Computed values

RbBaMn4As4 (P4/mmm) | r²SCAN | G 22 GPa | elastic modulus (E) 55 GPa